formula & space group & system & method & remark & result \\
\hline
Gd₁₆O₂₁ & R3 & - & r²SCAN & the magnetic order is undecided & magnetization M 0.76 μB/atom \\
Fr2Te & Fm-3m & (211) surface & r2SCAN+rVV10 & - & E_surf 0.26 J m-2 \\
MoRu3 & P63/mmc & - & r²SCAN & - & heat of formation -0.05 eV per atom \\
Fe₁₃Pt₃ & Amm2 & - & r²SCAN & - & B0 192 GPa \\
NiSc₂Se₅ & P1 & - & r2SCAN+rVV10 & - & calculated band-gap energy 0.76 eV \\
Ti3Nb2Fe7 & P-3m1 & double counting: fixed, bands: r2scan, kelvin: 600 & r2SCAN+DMFT at 600 K with a fixed double counting & - & DMFT magnetic-ion character of the band-edge states (lesser of the two edge values, 0 if there is no gap or a broad band defines it) 0.00 % \\
TbInZrS₅ & Pnma & - & r2SCAN+rVV10 & - & heat of formation -1.63 eV per atom \\
Bi4Te5 & P-3m1 & - & r2SCAN+rVV10 & - & heat of formation -0.15 eV per atom \\